DFT results

At the PBEsol level, Ga4 O8 Sn1 (space group C2/m, monoclinic) shows a volumetric mass density of 5.763 g/cc, an avg. NN distance rNN of 1.892 Å, a length of lattice vector a of 12.16 Å, a unit-cell edge length b of 3.104 Å, a unit-cell parameter c of 9.607 Å and a ∠(a, c) of the conventional cell of 123.3 deg.